DFT results

HSE predicts that LaCaNaBr₆ (P3) has a calculated E_gap of 5.05 eV.
PBE0-1/3 predicts that TaCs₃O₂S₂ (Imm2) (with the lattice vectors of Cs₃VO₂S₂) has a calculated smallest valence-to-conduction band gap at the same k-point of 5.546 eV.
MS1 gives CuYSe₂ (C2/m) a calculated smallest valence-to-conduction band gap at the same k-point of 1.494 eV.
r²SCAN gives Bi₁₀SrBa (C2/m) (remark: doubtful: it relaxed to a cell whose proportions differ from the given one's by over 8%; without LO-TO splitting) a highest-frequency Γ mode without LO–TO splitting of 129 cm-1.
MS-PBEl gives Nb₂BP (P6₃/mmc) a ΔH_f of -0.83 eV per atom.
r2SCAN+D3(BJ) gives BaAuSi2P3 (P21/m) (remark: doubtful: it includes the strain energy of another functional's geometry) a ΔH_f of -0.55 eV per atom.
LDA gives Ru₃WTi₄ (P4/mmm) (with the lattice vectors of Ti₄WCo₃) (remark: doubtful) an average DOS within approximately ±0.2 eV of the Fermi level of 0.573 states/eV per atom.
r²SCAN predicts that SnPdMgLi (F4̄3m) has a ΔH_f of -0.60 eV per atom.